{"compound": "K2In2As3", "space_group": "P2_1/c, monoclinic", "method": "r²SCAN+rVV10", "nearest neighbours (As–As) [Å]": 2.49, "nearest neighbours (In–As) [Å]": 2.62, "nearest neighbours (K–As) [Å]": 3.16, "nearest neighbours (K–In) [Å]": 3.38}
{"compound": "Ce2O(CN2)2", "space_group": "C2/c, monoclinic", "method": "DFT-r2SCAN", "nearest neighbours (C–N) [Å]": 1.22, "nearest neighbours (Ce–O) [Å]": 2.37}
{"compound": "Tl2AgNbSe4", "space_group": "Fddd", "method": "r²SCAN+rVV10", "nearest neighbours (Nb–Se) [Å]": 2.41, "nearest neighbours (Ag–Se) [Å]": 2.65, "nearest neighbours (Tl–Se) [Å]": 3.30}
{"compound": "YSc2PuO8", "space_group": "Cmmm, orthorhombic", "method": "DFT-r2SCAN", "nearest neighbours (Pu–O) [Å]": 1.97, "nearest neighbours (Sc–O) [Å]": 2.01, "nearest neighbours (Y–O) [Å]": 2.18}
{"compound": "ZrFeCo2", "space_group": "R-3m, rhombohedral", "method": "DFT-r2SCAN", "nearest neighbours (Fe–Co) [Å]": 2.40, "nearest neighbours (Zr–Co) [Å]": 2.81, "nearest neighbours (Zr–Fe) [Å]": 2.85}
{"compound": "Zr2VNi4As4", "space_group": "Pm, monoclinic", "method": "DFT-r2SCAN", "nearest neighbours (Ni–As) [Å]": 2.34, "nearest neighbours (V–As) [Å]": 2.47, "nearest neighbours (Zr–Ni) [Å]": 2.70}
{"compound": "YRh5P2", "space_group": "Immm, orthorhombic", "method": "DFT-r2SCAN", "nearest neighbours (Rh–P) [Å]": 2.24, "nearest neighbours (Y–P) [Å]": 3.09}
{"compound": "Hf3Nb3Sn2", "space_group": "R32, rhombohedral", "method": "DFT-r2SCAN", "nearest neighbours (Hf–Nb) [Å]": 2.72, "nearest neighbours (Hf–Sn) [Å]": 3.01}